DFT results

PBEsol (partly with r2SCAN force constants) + T-matrix and Boltzmann transport predicts that a La atom occupying an In lattice site in indium gallium zinc oxide (ZnInGaO4) [R3m, rhombohedral] (ordered structure, neutral charge state, defect concentration 1×10²⁰ cm⁻³) (remark: the same calculation in r2SCAN missed its lab check; the real, disordered material conducts heat much less well) has a mean defect-induced phonon scattering rate at 0.5 THz of 0.0096 ns⁻¹, a mean defect-induced phonon scattering rate at 1 THz of 0.18 ns⁻¹, a mean defect-induced phonon scattering rate at 1.5 THz of 3.4 ns⁻¹, a mean defect-induced phonon scattering rate at 2 THz of 16 ns⁻¹, a mean defect-induced phonon scattering rate at 3 THz of 36 ns⁻¹ and a mean defect-induced phonon scattering rate at 4 THz of 38 ns⁻¹.
ωB97M-V/SMD//B3LYP-D4 with 12 explicit outer waters predicts that the aqueous equilibrium [Hg(OH)2(H2O)] ⇌ [Hg(OH)3]⁻ + H⁺ (remark: this method missed its lab check; the method's mean absolute error on like measurements is 1.6 log units) has an acid ionization constant (pK_a) at 25 °C of 13.4 and a ΔrG⦵(25 °C) of 76.6 kJ/mol.
optB88-vdW//rev-vdW-DF2 gives OBO/Ru(10-15) (remark: the same calculation in rev-vdW-DF2 missed its lab check) a formation energy taking H2O(g), BH3(g) and H2(g) as reference states of -3.68 eV.
r2SCAN+rVV10//PBE0-D3(BJ) gives the gas-phase reaction CH3OH → CH3 + OH a ΔH_rxn at 298 K of 359.5 kJ/mol.
ωB97M-V//ωB97X-D3(BJ) predicts that gaseous RuCp(allyl)(CO) (name: (allyl)(carbonyl)(cyclopentadienyl)ruthenium) (remark: the ion is at best metastable) has a Ru-centred 4d character of the orbital holding the additional electron in the structurally rearranged anion of 59 %, a C-centred 2p character of the orbital holding the additional electron in the structurally rearranged anion of 32 % and an RMS radius of the excess-electron orbital in the rearranged anion of 1.8 Å.
rev-vdW-DF2 predicts that a single Au adatom on 4% biaxially tensile-strained freestanding monolayer 2H-MoS2 (remark: such values missed their lab check) has a (0/+) thermodynamic transition level above the valence band edge of 0.19 eV, a (0/+) thermodynamic transition level below the conduction band edge of 0.72 eV and a (+1/0) transition level referenced to vacuum of -5.75 eV.
r2SCAN+rVV10 predicts that one Ru atom on free-standing monolayer 1T-HfSe2 with one Se vacancy in the upper face (where it lands from above) (remark: this method missed its lab check) has a Δz from the sheet mid-plane (positive upward) of 1.75 Å.
HSE predicts that LuIr3B2 [P6/mmm, hexagonal] (remark: not checked against measurements; the lattice has imaginary phonons at 295 K in one or more functionals) has a (ρ₀λ)_a, constant mean free path of 26.1 ×10⁻¹⁶ Ω m², a c-axis ρ₀λ figure of merit in the constant-mean-free-path approximation of 12.2 ×10⁻¹⁶ Ω m² and a (ρ₀λ)_avg, average over transport directions, constant mean free path of 18.9 ×10⁻¹⁶ Ω m².